Within DFT (PBEsol), the (100) surface of ordered Zr0.5Ti0.5GeSi (C2, No. 5) (4.4-Å-thick slab) is found to have a DOS near EF (about ±0.2 eV) of 0.599 states/eV per atom.

Within DFT-LDA, the (100) surface of MoTi3N2 (Imm2, No. 44) (6.2-Å-thick slab) is found to have a DOS near EF (about ±0.2 eV) of 0.808 states/eV per atom.

Within r2SCAN+rVV10, B19 MoIr (Pmma) is found to have a DOS near EF (about ±0.2 eV) of 0.657 states/eV per atom and an average band velocity magnitude at EF of 5.614 10⁵ m/s.

The (010) surface of TiSi (Cmmm, No. 65) (8.3-Å-thick slab) was studied in DFT (r2SCAN), where its DOS near EF (about ±0.2 eV) equals 0.751 states/eV per atom.

Within DFT (r2SCAN), the (100) surface of CuLaSbO (P4/nmm, No. 129) (8.2-Å-thick slab) is found to have a DOS near EF (about ±0.2 eV) of 0.333 states/eV per atom.

Within DFT (r2SCAN), the (001) surface of B20 AlPt (P2_13, No. 198) (9.8-Å-thick slab) is found to have a DOS near EF (about ±0.2 eV) of 0.279 states/eV per atom.

Within r2SCAN+SOC, SnGe (P63/mmc) is found to have a DOS near EF (about ±0.2 eV) of 0.483 states/eV per atom and an average band velocity magnitude at EF of 11.19 10⁵ m/s.

Within DFT (PBEsol), the (001) surface of YGe3 (Cmcm, No. 63) (5.8-Å-thick slab) is found to have a DOS near EF (about ±0.2 eV) of 0.563 states/eV per atom.

MoN (I4/mmm, No. 139) was studied in DFT (PBE), where its DOS near EF (about ±0.2 eV) equals 0.448 states/eV per atom and its average band velocity magnitude at EF equals 4.809 10⁵ m/s.

A (10-11) film of Sb (about 11 Å thick, with As for the outermost Sb) was studied in DFT (PBE) (remark: doubtful: a label or description may not fit the structure that was computed), where its DOS near EF (about ±0.2 eV) equals 0.319 states/eV per atom.

The (001) surface of cubic GaV4S8 (14.6-Å-thick slab) was studied in DFT (PBE), where its DOS near EF (about ±0.2 eV) equals 0.317 states/eV per atom, its spin polarization around the Fermi energy equals -66.34 % and its largest single-site spin moment (m_max) equals 1.353 μ_B.

The (11-20) surface of MoTiC2 (P-6m2) (5.4 Å film) was studied in DFT (r2SCAN) (remark: doubtful: the cells may differ in a second way, such as a distortion that only some of them made, so their differences needn't come from the stated change), where its DOS near EF (about ±0.2 eV) equals 0.473 states/eV per atom.

Within RPBE, the (100) surface of orthorhombic NiSi (Pnma, No. 62) (7.7-Å-thick slab) is found to have a DOS near EF (about ±0.2 eV) of 0.551 states/eV per atom.

Within PBE+D3(BJ), a 2D slab of NbTaPdS6 (Cm, No. 8) (2L) is found to have a DOS near EF (about ±0.2 eV) of 0.163 states/eV per atom.

The (100) surface of CoMo2S4 (C2/m, No. 12) (11.3-Å-thick slab) was studied in DFT (r2SCAN), where its DOS near EF (about ±0.2 eV) equals 0.538 states/eV per atom.

Within DFT-LDA, the (0001) surface of dhcp Co (P63/mmc) (9.9 Å film) is found to have a DOS near EF (about ±0.2 eV) of 0.984 states/eV per atom, a spin polarization around the Fermi energy of -63.26 % and a largest single-site spin moment (m_max) of 1.667 μ_B.